r²SCAN+U predicts that PbPuV2O8 (C2/m) has a Pb 6s electron count per atom (filled states) of 1.9, a normalized first moment of the occupied Pb 6s projected density of states about the VBM of -5.40 eV, a Pb 6p electron count per atom (filled states) of 0.7, a normalized first moment of the occupied Pb 6p projected density of states about the VBM of -3.60 eV, a Pu 6d electron count per atom (filled states) of 1.3 and a normalized first moment of the occupied Pu 6d projected density of states about the VBM of -3.75 eV.
r2SCAN gives Hf5AgSn3 (P6_3/mcm, #193) a heat of formation of -0.36 eV/atom.
r2SCAN gives HfTa4Mn5 (P4/mmm) an incompressibility of 235 GPa.
r2SCAN predicts that Ta3V8Ir (R3m, #160) has a CIE L* of 83, a colour parameter a* of -1, a CIELAB b* of 3 and a C* (CIELAB color) of 4.
r²SCAN+rVV10 gives LuSBr (Pmmn, #59) a Lu 5d electron count per atom (filled states) of 1.8, a Lu 4f electron count per atom (filled states) of 14, a normalized first moment of the occupied Lu 4f projected density of states about the VBM of -3.60 eV, a S 3p electron count per atom (filled states) of 4.7, a normalized first moment of the occupied S 3p projected density of states about the VBM of -1.76 eV and a Br 4p electron count per atom (filled states) of 5.3.
r2SCAN gives LiScGe (P-62m) a Fermi-level density of states of 0.079 per eV per atom.
r2SCAN predicts that Sc3Ag4Si4 (Immm, #71) has a heat of formation of -0.40 eV/atom.
r²SCAN+U gives SrCo2O4 (P2_1/m, #11) a first-order pressure coefficient of the electronic gap of 6.7 meV/GPa, a calculated ∂Eg/∂(ln V) of -1.12 eV, a calculated derivative of the smallest direct gap with respect to ln V of -1.12 eV and a bulk modulus of 168 GPa.
r²SCAN+rVV10 shifted to the HSE06 gap predicts that ErI3 (C2/m, #12) has a refractive index n (λ → ∞) of 2.09, an ε_inf of 4.36, a n(589 nm) of 2.18, a long-wavelength Δn of 0.035, a Δn(589 nm) of 0.047 and an Abbe no. of 16.
r²SCAN+rVV10 gives Sr(SH)2·2H2O (C2/m, #12) a mean Bader atomic volume of strontium of 19.1 Å^3, a mean Bader atomic volume of oxygen of 19.0 Å^3, a mean Bader atomic volume of hydrogen of 3.6 Å^3 and a mean Bader atomic volume of sulfur of 31.2 Å^3.
r2SCAN gives RbBeInF4 (P2_1/m, #11) a volume of 18.4 Å³/atom.
r²SCAN + SOC gives NaGaTeS (I2_12_12_1, #24) a r2SCAN band gap with spin-orbit coupling of 2.55 eV.
r2SCAN gives ZrTi2Ni2Pd2As4 (Pm) a single-crystal elastic constant C46 of -1.3 GPa.
r2SCAN gives Y4CuAg (P4/mmm) a N_4d(EF) of Y in states/(eV·Y atom) of 0.88, a N_3d(EF) of Cu in states/(eV·Cu atom) of 0.15 and a N_4d(EF) of Ag in states/(eV·Ag atom) of 0.071.
r2SCAN predicts that MgPtSn2 (P2_1/m, #11) has a N(EF) including spin-orbit coupling of 0.30 per eV per atom.
r2SCAN predicts that SrAu2 (P6/mmm, #191) (remark: metallic, and in good metals electrons carry most of the heat) has a bulk-to-shear modulus ratio of 3.21, a longitudinal acoustic velocity of 2.81 km/s, a transverse sound velocity of 1.32 km/s, a Debye sound velocity vD of 1.49 km/s, a Debye temperature (ΘD) of 150 K and a minimum lattice thermal conductivity of 0.35 W/mK.